Simulation summary

Formula	Space group	System	Method	Remark	Result
MoVN2	P-6m2, no. 187	-	DFT-PBE	-	DOS near EF (about ±0.2 eV) 0.525 states/eV per atom
NiRuHf2Si2	R-3m, no. 166	external pressure of 3 GPa	DFT (LDA)	doubtful	DOS near EF (about ±0.2 eV) 0.287 states/eV per atom
Cu2PtCo	P2/m, no. 10	using the CoPtNi2 cell parameters	DFT-PBE	-	DOS near EF (about ±0.2 eV) 0.960 states/eV per atom; mean magnitude of the group velocity on the Fermi surface 2.886 10⁵ m/s; DOS spin polarization near EF -56.49 %; highest spin magnetic moment among all atomic sites 1.583 μ_B; ħω_p (directional average) 5.614 eV; direction-averaged resistivity scaling figure of merit (ρ0λ) 8.077 10⁻¹⁶ Ω m²
Sn3NiP4	I-42m, no. 121	external pressure of 4 GPa	SCAN	doubtful	DOS near EF (about ±0.2 eV) 0.046 states/eV per atom
ReMoP2Cl2	Cm, no. 8	under biaxial strain of -4.5% in the (100) plane, other dimensions fixed	DFT-PBE	-	DOS near EF (about ±0.2 eV) 0.461 states/eV per atom
ordered TaAs0.5P0.5	Imm2, no. 44	+1% strain along [010], no Poisson relaxation	DFT-PBE	-	DOS near EF (about ±0.2 eV) 0.142 states/eV per atom; strain energy 1.477 meV atom⁻¹; uniaxial normal stress (compression negative) 3.028 GPa
ordered Si0.5Ge0.2Sn0.3	Cm, no. 8	-	PW91	doubtful: the k-mesh, or the interpolation on it, may be too coarse	DOS near EF (about ±0.2 eV) 0.070 states/eV per atom
PtRh	P4/mmm, no. 123	(110) plane strained biaxially by +0.8%	PW91	-	DOS near EF (about ±0.2 eV) 1.748 states/eV per atom